- garnet Y$_{3}$Al$_{5}$O$_{12}$, migration of the K interstitial, q=+1: DFT-HSE06 (remark: 1 of the search's elastic bands or relaxations gave no result, which could hide a lower path) migration barrier in all three dimensions 1.15 eV
- tetragonal Lu$_{2}$Si$_{2}$O$_{7}$ (space group P4$_{3}$2$_{1}$2), V$_{\mathrm{Lu}}^{0}$, Lu-rich: DFT-r2SCAN formation enthalpy 15.06 eV
- monoclinic Bi$_{2}$O$_{3}$, Cl$_{\mathrm{O}}$, site multiplicity 4, Wyckoff letter e, coordinates 0.27 0.55 0.37: r2SCAN with HSE06 band edges (remark: further charges may be stable) (1+/1-) level relative to the valence band maximum 2.73 eV, (1+/1-) level's depth below the conduction band minimum 0.64 eV
- orthorhombic Ga$_{2}$AlN$_{3}$ (space group Imm2), V$_{\mathrm{Ga}}$: r2SCAN with HSE06 band edges (2-/3-) level relative to the valence band maximum 2.90 eV, (2-/3-) level's depth below the conduction band minimum 0.87 eV